DFT results

Calculations on Au4 Mg3 Zr1 (space group Im-3m) with GGA-PBEsol yield a mean density of states in a window of roughly ±0.2 eV centred on E_F of 0.605 states/eV per atom, a Voigt–Reuss–Hill shear modulus of 38.10 GPa, a VRH-averaged elastic modulus E of 102.3 GPa, an elastic stiffness c11 of 138.0 GPa, an elastic stiffness c12 of 93.52 GPa and an elastic stiffness c44 of 54.62 GPa.
With TM, we obtain for kesterite Ag2ZnGeS4 (space group I-4) a calculated minimum direct band gap of 1.189 eV. Measurements on Ag2ZnGeS4 (tetragonal, I-42m) find a band gap of 2.5 eV.
Calculations on Ti2PdNi3Al2 (space group P-4m2) with GGA-PBEsol yield a lowest optical phonon frequency at Γ (imaginary shown as negative) of 67.73 cm^-1.
With GGA-PBEsol, we obtain for ordered InP0.5As0.25Sb0.25 (space group P3m1) (under an applied pressure of 1 GPa) a lowest optical phonon frequency at Γ (imaginary shown as negative) of 27.80 cm^-1.